TASK gives an O vacancy with 2 N in place of 2 O beside it near the interface of amorphous La2O3 on amorphous SiO2 (0.5 angstroms inside the La2O3 (amorphous) from interface 1) (remark: one site in one model; a metastable level in HSE06; involves a charge at which the stack's own anions bond to each other; the same calculation in HSE06 missed its lab check) a +2/+1 trap level above the valence band edge of amorphous La2O3 of 0.93 eV.